a polar o-phase (Pca21) ZrO2 (100) film with 6 layers of metal ions and vacuum on both sides (c-polar, 1×2 surface cell (51 Å²), clean faces, 1 Nb_Zr + 1 N_O, both at the outermost cation layer) was studied in LDA on r2SCAN+rVV10 geometries (remark: the same calculation in r2SCAN+rVV10 missed its lab check; the doped film is only metastable with the dopants in the middle), where its segregation energy from the film's middle (negative if favorable) equals -0.708 eV per Nb. Within RPBE, substitutional Cl on the Co site at the coincidence-site interface of Si-terminated CoSi2(111) and Si-terminated 3C-SiC(111) (one solute per 1.10 nm² of interface, lattice-matched at 9:13 surface cells with a 13.9° twist, mismatch strain of 1.5% and 1.5% taken up by SiC) (remark: not checked against measurements; an idealized interface, with no sites tried inside the SiC; a lower, rearranged form isn't counted) is found to have a segregation energy from a substitutional site in bulk CoSi2 (negative if bound) (most stable site) of -0.75 eV. the gas-phase reaction Ti(CH3)Cl3 + CH3OH → Ti(CH3O)Cl3 + CH4 was studied in CCSD(T)//ωB97X-D3(BJ) (remark: the same calculation in ωB97M-V missed its lab check on transition metals' reaction enthalpies), where its reaction enthalpy at 298 K equals -176.3 kJ/mol. Within DD-r2SCAN, the Ni_Hf defect in zircon-type HfSiO4 (total magnetic moment 3 μB for q = -1 and 2 μB for q = -2) (remark: such values missed their lab check) is found to have an emission width at 0 K (electron capture at charge -1) of 0.57 eV and an emission width at 0 K (hole capture at charge -2) of 0.55 eV. Within r2SCAN on HSE06 geometries, Mg_Zr-V_O in monoclinic ZrO2 [P21/c, no. 14] (charge +1, spin 1/2, on the O site with 3 Zr at a mean 2.09 Å, about C1 symmetry, nucleus: Zr with 7 O at 2.04 to 2.28 Å, 4.64 Å from the atom with the most spin) (remark: this charge is never the stable one) is found to have a quadrupole coupling eQVzz/h of ⁹¹Zr of -24.3 MHz and a net spin on the atom (in its Voronoi cell) of 0.002 electrons. Interstitial N in wurtzite AlN [P63mc] (net spin 0 μB at charge +3 and 1 μB at charge +2) was studied in DD-r2SCAN (remark: such values missed their lab check), where its vertical emission energy if radiative (electron capture at charge +3) equals 4.39 eV and its vertical photoionization energy (hole release from charge +3) equals 2.26 eV. Within binary-encounter-Bethe (BEB) theory on G0W0 levels//ωB97X-D3(BJ), gaseous V(SiH3)Cl3 (name: trichloro(silyl)vanadium) (remark: not checked against measurements) is found to have a total electron-impact ionization cross section at 10 eV of 0.0265 Å², a total electron-impact ionization cross section at 12 eV of 0.303 Å², a total electron-impact ionization cross section at 15 eV of 2.65 Å², a total electron-impact ionization cross section at 20 eV of 7.22 Å², a total electron-impact ionization cross section at 30 eV of 13.1 Å² and a total electron-impact ionization cross section at 50 eV of 17.5 Å². Within r2SCAN+rVV10, a single Ni adatom on clean ZrN(100) (remark: the program warned about an electronic state) is found to have a distance to the nearest N atom (at its lowest site) of 1.83 Å, a height above the clean surface's outermost atom (at its lowest site) of 1.62 Å, a Bader charge (at its lowest site) of -0.58 e and a magnitude of its Hirshfeld spin moment (at its lowest site) of 0.88 μB.